Calculated properties

PBE+D3(BJ) run on Cd2PbZnO4 (Amm2), at 6 GPa finished: cell length a = 4.669 Å, cell length b = 6.967 Å, unit cell dimension c = 6.548 Å, D_calc = 8.752 g cm⁻³, average distance from each atom to its closest neighbor = 2.216 Å, average of the 4 shortest interatomic distances from the Pb site = 2.372 Å
PBEsol run on Li2TaNbO6 (R-3), -1% uniaxial strain along [1-100] finished: cell length a = 5.129 Å, unit cell dimension c = 13.77 Å, D_calc = 6.060 g cm⁻³, average distance from each atom to its closest neighbor = 1.975 Å, minimum distance from Ta to its nearest neighbors = 1.981 Å, longest Ta bond length in the first coordination shell = 1.985 Å
PBEsol+D3 run on Cu3Sn (P-6m2) finished: N(E) within ~0.2 eV of EF = 0.421 states/eV per atom
PBEsol run on Mg2CdZn2S5 (Imm2) finished: direction-averaged hole mass mh (harmonic mean) = 0.578 m_0, modulus of rigidity (Hill average) = 22.84 GPa, isotropic Young's modulus in the Voigt–Reuss–Hill (VRH) scheme = 61.44 GPa, polycrystalline Poisson's ratio ν (Hill average) = 0.345, longitudinal wave velocity of the polycrystalline aggregate = 5.261 km s⁻¹
PBE+U run on KFeSiO4 (Pna21) finished: largest atomic spin magnetic moment = 4.260 μ_B
rev-vdW-DF2 run on MoW3S6Se2 (Cm), +1.6% uniaxial strain along [001] (remark: doubtful) finished: CBM effective mass = 0.55 m_0
PBE+D3 run on AuCl, 2D sheet, +0.5% biaxial strain in its plane finished: calculated Eg^dir = 2.182 eV
PBEsol run on RuCoAl2 (No. 123) finished: second-order elastic constant C13 = 144.0 GPa, second-order elastic constant C33 = 341.6 GPa, second-order elastic constant C44 = 134.0 GPa, polycrystalline Poisson's ratio ν (Hill average) = 0.258, longitudinal wave velocity of the polycrystalline aggregate = 7.065 km s⁻¹, polycrystalline shear wave velocity = 4.037 km s⁻¹
PET-OMAD-S (machine-learned potential) run on K5SeCl3 (P-62m) finished: formation energy per atom = -1.48 eV/atom
PBE run on YIn2AlN4 (No. 139) finished: formation energy per atom = -0.41 eV/atom
PBEsol run on Sc2LuAlO6 (No. 187) finished: CBM effective mass = 0.59 m_0
SevenNet-l3i5 (machine-learned potential) run on InGa2Sb3 (No. 36) finished: Debye temperature derived from elastic moduli = 180.3 K